First-principles data

| crystal | case | theory | remark | spacing between cation layers 1 and 2 (counted from the face with the higher vacuum level) [Å] | spacing between cation layers 2 and 3 (counted from the face with the higher vacuum level) [Å] | spacing between cation layers 3 and 4 (counted from the face with the higher vacuum level) [Å] | spacing between cation layers 4 and 5 (counted from the face with the higher vacuum level) [Å] |
|---|---|---|---|---|---|---|---|
| free-standing (010) slab of polar orthorhombic (Pca21) ZrO$_2$ with 5 cation layers | polar c axis, bare surfaces | r²SCAN+rVV10 | not checked against measurements; it may have no barrier to the lower form; only metastable | 2.603 | 2.663 | 2.548 | 2.663 |